{"compound": "AlN", "system": "vacancy–vacancy complex (V_{N}–V_{Al}), charge +3, spin 3/2, about Cs symmetry, nucleus: Al with 4 N at 1.87 to 1.89 Å, 1.89 Å from the atom with the most spin, mean of 2 alike, the lower in isotropic coupling's size of 2 such", "method": "PBEsol on HSE06 geometries", "remark": "a state with opposed spins is lower; the ground state is unsure; the isotropic part lacks core polarization", "isotropic ²⁷Al hyperfine coupling a [MHz]": -8.27, "axial ²⁷Al hyperfine coupling b (A∥ = a + 2b) [MHz]": 0.30}